First-principles data

compound, space group, system, theory, remark, result, expt.
GaAlO3, R32, "neutral O vacancy (site 1 of 2), 40-atom cell, from the pure elements", DFT (PBE), -, formation energy 6.00 eV, -
Ga6PAs5, #156, -, MACE-MPA-0+D3(BJ) (machine-learned potential), -, elastic constant C44 30.00 GPa; Poisson's ratio (Hill average) 0.300; Vickers hardness (empirical estimate) 5.476 GPa, -
WMoS2Te2, P-6m2, "neutral S vacancy, 24-atom cell", SCAN, -, calculated gap between filled and empty levels 0.000 eV, -
GaTlS2, #156, "sheet, layer count 1", PBE+D3(BJ), -, mean distance to the nearest neighbour 2.484 Å; height between the outermost atoms 5.021 Å; lattice constant a 3.763 Å, -
(1 0 0) Ga2InPSb2 surface, #119, film 6.4 angstroms in thickness, HSE06 hybrid DFT, -, calculated band gap 0.00 eV, -
galena (PbS), #225, "(0 0 1) surface plane, film 14.9 angstroms in thickness", DFT (PBE), -, electron affinity 3.46 eV, PbS (Fm-3m): electron affinity = 4.6 eV (300 K)
FeSi-type AlPt, -, "point defect Zn_{Al}, 1 of 16 replaced", PET-OMat-S (machine-learned potential), -, substitution energy 1.04 eV, -
(1 0 0) Os2LaSi2 surface, #139, film 6.3 angstroms in thickness, DFT (PBEsol), -, surface energy 2.38 J/m2, -
(0 0 1) Ta2ZrC3 surface, #71, film 9.6 angstroms in thickness, DFT (PBE), -, mean distance to the nearest neighbour 2.212 Å; distance between the film's outermost nuclei 8.128 Å; shortest distance between two atoms 2.125 Å, -
SnWTe2Se2, #2, -, optB88-vdW, -, density of states within about 0.4 eV of the Fermi level 0.518 states/eV per atom, -
Ba3SrMn4O12, P-3m1, -, SevenNet-l3i5 (machine-learned potential), not the ground state, bulk modulus 104 GPa, -
InAlN2, #115, -, DFT (PBEsol), -, bulk modulus 166 GPa, -